Computed values

At the r2SCAN level, the (100) surface of RhGaGe [P21/m] shows a work function of 4.58 eV. According to r2SCAN+rVV10, orthorhombic Zr3N2(010) [Immm, No. 71] has a work function of 3.29 eV. At the r2SCAN level, orthorhombic Ta2NbPd3(111) [Pmma, No. 51] shows a work function of 4.46 eV. According to r2SCAN, tetragonal Pr2NdSi2(301) [P4/mbm, No. 127] has a work function of 3.03 eV. According to PBEsol, L21 Ni2TiSn(331) (no spin) has a work function of 4.55 eV. At the r2SCAN level, tetragonal NbNi2B2(114) [I4/mmm, No. 139] shows a work function of 4.46 eV. According to r2SCAN, orthorhombic ZrTi2N4(011) [Cmcm, No. 63] has a work function of 5.69 eV. At the r2SCAN level, tetragonal Ba3Sn2(100) [P4/mbm, No. 127] shows a work function of 2.16 eV. At the PBEsol level, hexagonal ZrTi3(21-30) [P63/mmc, No. 194] shows a work function of 3.48 eV. According to r2SCAN, the (001) surface of TbTiP [P4/nmm] has a work function of 2.73 eV. According to r2SCAN, trigonal BiSb2Te3(0001) [P-3m1, No. 164] has a work function of 4.52 eV. According to r2SCAN, the (010) surface of Y2Co3Al9 [Cmcm] (no spin) has a work function of 3.35 eV. According to r2SCAN, trigonal Co2Al(11-20) [P-3m1, No. 164] has a work function of 4.90 eV. According to r2SCAN, hexagonal Nb3AlC2(0001) [P63/mmc, No. 194] has a work function of 3.94 eV. At the r2SCAN level, monoclinic Zr6P2O(20-3) [C2/m, No. 12] shows a work function of 3.84 eV. At the r2SCAN level, the (131) surface of Sc3Sn7 [Cmmm] shows a work function of 4.03 eV. According to r2SCAN, rhombohedral U2GaAl3(01-15) [R-3m, No. 166] has a work function of 3.59 eV. At the r2SCAN level, rhombohedral Ti6GaC(3-2-12) [R-3, No. 148] shows a work function of 3.72 eV. According to r2SCAN+rVV10, the (01-18) surface of Y2Hf2N3 [R-3m] has a work function of 2.79 eV. According to r2SCAN, the (310) surface of Co4RuGa [C2/m] has a work function of 4.78 eV. At the PBEsol level, tetragonal Ca5Si3(112) [I4/mcm, No. 140] shows a work function of 2.38 eV. At the r2SCAN+rVV10 level, tetragonal ZrNi4As2(211) [P42/mnm, No. 136] shows a work function of 4.57 eV. According to r2SCAN, orthorhombic HfTiN(130) [Cmmm, No. 65] has a work function of 3.97 eV. At the r2SCAN level, the (11-21) surface of NdPt3Ga2 [P6/mmm] shows a work function of 4.30 eV.